Within HISS, Be<sub>8</sub>HfNb<sub>3</sub> (Fmmm, #69) is found to have a calculated band-gap energy of 0.0 eV. Within HSE06, FeB-type titanium monosilicide (Pnma, #62) (applied [001]–[100] shear of +1.2%) is found to have a calculated band-gap energy of 0.0 eV. In experiments on unstrained TiSi (Pnma), the band gap is 0 eV (metallic, no gap). Within HSE06, Ti<sub>2</sub>Fe<sub>2</sub>RhNiAl<sub>2</sub> (P-4m2, #115) is found to have a calculated band-gap energy of 0.0 eV. Within HSE06+D3, C<sub>7</sub>H<sub>8</sub>O<sub>2</sub>S (P-1, #2) is found to have a calculated band-gap energy of 3.7 eV. Within PBEsol, V<sub>2</sub>SiP<sub>2</sub>S<sub>2</sub> (P-6m2, #187) is found to have a calculated band-gap energy of 0.0 eV. CoV (Pm-3m) (-0.5% uniaxial strain along [110]) was studied in PBEsol, where its calculated band-gap energy equals 0.0 eV. Ta2MnIn (P4/mmm) (on the lattice of Hf2MnIn) was studied in LDA, where its calculated band-gap energy equals 0.0 eV. Hf<sub>2</sub>RuPdBi<sub>2</sub> (I-42d, #122) was studied in GW (G0W0@r2SCAN), where its calculated band-gap energy equals 0.5 eV. Within r2SCAN+D3(BJ), HgInBr<sub>4</sub> (P-1, #2) is found to have a calculated band-gap energy of 2.6 eV. Within HSE06, rock-salt gallium telluride (Fm-3m, #225) is found to have a calculated band-gap energy of 0.0 eV. In experiments on GaTe (layered, C2/m), the band gap is 1.8 eV (0 K). ordered Sr<sub>0.2</sub>Ca<sub>0.8</sub>O (C2/m, #12) was studied in HSE06, where its calculated band-gap energy equals 5.2 eV. MnAu3Ga (P21/m) was studied in HISS, where its calculated band-gap energy equals 0.0 eV.